Calculated properties

La4Co2Cu (R-3m) by MACE-MPA-0 (machine-learned potential) => formation energy -0.06 eV per atom
C4Cl6 (C2/m) by rVV10 => formation energy 0.02 eV per atom